Crystal	Symmetry	Method	Remark	⟨d⟩ from the Ti site to its 4 NNs [Å]
TiSiCO6	P2, monoclinic	GGA-PBE	-	1.810
TiSiO4	C2, monoclinic	GGA-PBE	doubtful	1.813
Ti2SiN4	Cc, monoclinic	GGA-PBEsol	-	1.929